Calculations on an O atom (bonded to 3 Ga; 3.56 Å from the defect) at an O vacancy holding one H (charge +1; as H on metal; the missing O was bonded to 1 In and 2 Ga; nearest metals Ga at 1.9 Å, Ga at 1.9 Å, In at 2.7 Å, Zn at 3.4 Å and In at 3.5 Å) in amorphous oxide with a metal composition of In:Ga:Zn = 1:3:2 with LAK on r²SCAN geometries (remark: such values missed their lab check; a learned potential made the glass) yield a quadrupole coupling C_Q of ¹⁷O of 4.65 MHz. Calculations on an O atom (bonded to 2 In, 1 Ga and 1 Zn at 1.85 to 2.43 Å) in amorphous InGaZnO4 (defect-free, quenched sample 6) with HSE06 on r²SCAN geometries (remark: such values missed their lab check; a learned potential made the glass) yield a quadrupole coupling C_Q of ¹⁷O of 2.89 MHz. With LAK on r²SCAN geometries, we obtain for an O atom (bonded to 1 In, 1 Ga and 1 Zn; to 1 In, 2 Ga and 1 Zn without the defect; 3.22 Å from the defect) at interstitial H (charge +1; as a hydroxyl; nearest metals Zn at 2.4 Å, Ga at 2.5 Å, In at 2.7 Å, Zn at 2.8 Å and Ga at 3.1 Å) in amorphous oxide with a metal composition of In:Ga:Zn = 2:1:1 (remark: such values missed their lab check; a learned potential made the glass) a quadrupole coupling C_Q of ¹⁷O of 3.22 MHz. Calculations on an O atom (bonded to 1 In, 1 Ga and 2 Zn; to 2 In and 2 Zn without the defect; 3.72 Å from the defect) at an O vacancy (charge +2; the missing O was bonded to 2 In and 2 Zn; nearest metals In at 2.0 Å, Zn at 2.4 Å, In at 2.5 Å, Zn at 3.2 Å and Zn at 3.3 Å) in amorphous oxide with a metal composition of In:Ga:Zn = 1:1:2 with r2SCAN meta-GGA (remark: such values missed their lab check; a learned potential made the glass; includes a lasting rearrangement of the glass) yield a quadrupole coupling C_Q of ¹⁷O of 2.64 MHz and a field-gradient asymmetry η of 0.77. Calculations on an O atom (bonded to 4 In; 3.69 Å from the defect) at interstitial H (charge +1; as a hydroxyl; nearest metals In at 2.6 Å, In at 2.6 Å, In at 2.6 Å, In at 3.1 Å and In at 3.5 Å) in amorphous In2O3 (a-In2O3) with LAK on r²SCAN geometries (remark: such values missed their lab check; a learned potential made the glass) yield a quadrupole coupling C_Q of ¹⁷O of -2.61 MHz. With r²SCAN with semicore states, we obtain for an O atom (bonded to 3 Ga at 1.84 to 1.97 Å) in amorphous Ga2O3 (a-Ga2O3) (pristine structure from quench run 4) (remark: such values missed their lab check; a learned potential made the glass) a quadrupole coupling C_Q of ¹⁷O of 4.67 MHz. Calculations on an O atom (bonded to 3 Ga; 3.07 Å from the defect) at interstitial H (charge -1; as a hydroxyl; nearest metals Zn at 2.4 Å, Zn at 2.5 Å, Zn at 2.6 Å, Zn at 2.8 Å and Ga at 2.8 Å) in amorphous GaZnO_x (Ga/Zn = 2/1) with r2SCAN meta-GGA (remark: such values missed their lab check; a learned potential made the glass; metals trap two of the electrons, and in HSE06 such forms are almost never as stable as charge +1; includes a lasting rearrangement of the glass) yield a quadrupole coupling C_Q of ¹⁷O of 3.59 MHz and a field-gradient asymmetry η of 0.64. Calculations on an O atom (bonded to 3 In and 1 Zn; 3.90 Å from the defect) at an O vacancy holding two H (charge 0; as two H on metals; the missing O was bonded to 4 In; nearest metals In at 2.1 Å, In at 2.2 Å, In at 2.7 Å, In at 3.0 Å and In at 3.5 Å) in amorphous InZnO_x (In/Zn = 2/1) with r2SCAN meta-GGA (remark: such values missed their lab check; a learned potential made the glass; the structure isn't a minimum in HSE06) yield a quadrupole coupling C_Q of ¹⁷O of -2.85 MHz and a field-gradient asymmetry η of 0.26. Calculations on an O atom (bonded to 1 Ga and 3 Zn; 3.46 Å from the defect) at interstitial H (charge -1; as H on metal; nearest metals Zn at 1.6 Å, Zn at 1.9 Å, Zn at 2.8 Å, Zn at 3.0 Å and In at 3.1 Å) in amorphous In-Ga-Zn oxide (In:Ga:Zn = 2:1:3) with HSE06 on r²SCAN geometries (remark: such values missed their lab check; a learned potential made the glass; the structure isn't a minimum in HSE06; usually not the lowest form at this charge) yield a quadrupole coupling C_Q of ¹⁷O of -2.64 MHz. Calculations on an O atom (bonded to 3 Ga; 2.70 Å from the defect) at interstitial H (charge +1; as a hydroxyl; nearest metals Ga at 2.3 Å, Ga at 2.6 Å, Ga at 2.6 Å, Ga at 2.7 Å and Ga at 2.9 Å) in amorphous InGaO_x (In/Ga = 1/5) with HSE06 on r²SCAN geometries (remark: such values missed their lab check; a learned potential made the glass) yield a quadrupole coupling C_Q of ¹⁷O of 5.38 MHz. With r2SCAN meta-GGA, we obtain for an O atom (bonded to 3 In at 2.06 to 2.18 Å) (the higher in coupling of 2 such) in amorphous InZnO_x (In/Zn = 5/1) (pristine structure from quench run 2) (remark: such values missed their lab check; a learned potential made the glass) a quadrupole coupling C_Q of ¹⁷O of 4.94 MHz and a field-gradient asymmetry η of 0.28. Calculations on an O atom (bonded to 3 In and 1 Ga at 1.84 to 2.30 Å) in amorphous InGaO_x (In/Ga = 1/1) (pristine structure from quench run 1) with HSE06 on r²SCAN geometries (remark: such values missed their lab check; a learned potential made the glass) yield a quadrupole coupling C_Q of ¹⁷O of -3.02 MHz. Calculations on an O atom (bonded to 1 In and 3 Zn at 1.88 to 2.19 Å) in amorphous InZnO_x (In/Zn = 1/5) (pristine structure from quench run 1) with r²SCAN with semicore states (remark: such values missed their lab check; a learned potential made the glass) yield a quadrupole coupling C_Q of ¹⁷O of -3.04 MHz. Calculations on an O atom (bonded to 1 In, 1 Ga and 2 Zn; 2.90 Å from the defect) at an O vacancy holding one H (charge +1; as H on metal; the missing O was bonded to 2 In and 1 Ga; nearest metals Ga at 1.8 Å, In at 2.2 Å, In at 2.4 Å, Ga at 3.4 Å and Zn at 3.5 Å) in amorphous oxide with a metal composition of In:Ga:Zn = 3:1:2 with HSE06 on r²SCAN geometries (remark: such values missed their lab check; a learned potential made the glass) yield a quadrupole coupling C_Q of ¹⁷O of -2.91 MHz. With LAK on r²SCAN geometries, we obtain for an O atom (bonded to 1 Ga and 2 Zn; 3.83 Å from the defect) at interstitial H (charge -1; as a hydroxyl; nearest metals Zn at 2.4 Å, Zn at 2.4 Å, Zn at 2.4 Å, Ga at 2.9 Å and Zn at 2.9 Å) in amorphous GaZnO_x (Ga/Zn = 1/5) (remark: such values missed their lab check; a learned potential made the glass; metals trap two of the electrons, and in HSE06 such forms are almost never as stable as charge +1) a quadrupole coupling C_Q of ¹⁷O of 3.60 MHz. Calculations on an O atom (bonded to 3 In and 1 Ga at 1.82 to 2.46 Å) in amorphous InGaO_x (In/Ga = 2/1) (pristine structure from quench run 1) with r²SCAN with semicore states (remark: such values missed their lab check; a learned potential made the glass) yield a quadrupole coupling C_Q of ¹⁷O of 2.91 MHz.